Calculated properties

PBE gives Al2GaN2As (P21) (remark: without LO-TO splitting) a maximum zone-center phonon frequency (no LO-TO splitting) of 639 cm-1. r2SCAN predicts that the (110) surface plane of CdMgSe2 (I-42d) (film thickness 10.6 Å) (remark: doubtful: it includes the strain energy of another functional's geometry) has a surface energy σ of 0.46 J/m^2. SCAN gives a neutral O vacancy (site 1 of 3) in GeSi3O8 (C2/m) (36-atom cell) a calculated maximum bandgap in the neighbourhood of the Fermi energy of 3.837 eV and a calculated energy of the lowest unoccupied state relative to the highest occupied state of 3.837 eV. PBEsol gives Sn2GeSi9 (P31m) a formation energy of 0.10 eV atom⁻¹.